Simulation summary

* (101)-oriented tetragonal TaCu surface [P4/nmm], film thickness 10.4 Å: WC density of electronic states g(E) within roughly 0.2 eV on either side of the Fermi level 0.801 states/eV per atom
* hexagonal CuRhGe [P-62m], aluminum incorporated on the germanium sublattice (AlGe) (next to 6 Cu and 3 Rh), 1 out of 9: rMS-RPBEl density of electronic states g(E) within roughly 0.4 eV on either side of the Fermi level 0.332 states/eV per atom
* monoclinic Sr<sub>3</sub>Ca<sub>3</sub>HfO<sub>8</sub> [C2/m]: r2SCAN formation energy -3.28 eV per atom
* (110)-oriented orthorhombic Ni<sub>2</sub>Zr<sub>2</sub>Ge<sub>3</sub> surface [Cmcm], film thickness 7.6 Å: HISS density of electronic states g(E) within roughly 0.2 eV on either side of the Fermi level 0.397 states/eV per atom
* (100)-oriented monoclinic Pd<sub>8</sub>SbSe<sub>2</sub> surface [C2/m], film thickness 7.0 Å: HISS calculated band gap E<sub>g</sub> 0.00 eV
* SrGaSi [I41md], neutral Ga vacancy, 30-atom cell: r2SCAN+D3(BJ)-ATM density of electronic states g(E) within roughly 0.4 eV on either side of the Fermi level 0.387 states/eV per atom
* tetragonal Ba<sub>2</sub>MgZn<sub>3</sub>Si<sub>4</sub> [P-4m2]: rMS-RPBEl (remark: doubtful: it includes the strain energy of another functional's geometry) formation energy -0.23 eV per atom
* Sr2AcYO4I2 [Amm2]: r2SCAN incompressibility 39 GPa